Computed values

| formula | case | method | remark | defect concentration for a 10% reduction in lattice thermal conductivity at 300 K [per cm³] | defect concentration for a 50% reduction in lattice thermal conductivity at 300 K [per cm³] |
|---|---|---|---|---|---|
| 4H-SiC | H$_\text{i}$, 4H polytype, charge +1, no free-carrier scattering, averaged over directions | PBEsol (partly with r²SCAN force constants) + T-matrix and Boltzmann transport | the same calculation in r2SCAN missed its lab check on dopants that give free carriers; the defect's scattering is probably a little low; rough, as an atom is too loosely held to be harmonic; rough, as it relaxed to another structure than r2SCAN's; that move may be an artifact of one k-point; rough, as its distortion may be an artifact of one k-point | 1.6e+19 | 3.6e+20 |